DFT results

compound	system	method	remark	result
Hf/N-terminated HfN(100) with adsorbed Hf(HBr)N	-	rev-vdW-DF2	this method missed its lab check	formation energy ΔE_f with respect to solid hafnium and gaseous HBr, NH₃ and H₂ -0.05 eV
SiHCl2 adsorbed on Si-terminated CoSi2(111) precovered with 3.4 (EtCp) per nm²	1.49 nm² cell	rev-vdW-DF2	this method missed its lab check on clean surfaces; the layer has a lower arrangement that the search missed	formation energy relative to HCl(g), SiH₄(g) and H₂(g) -2.28 eV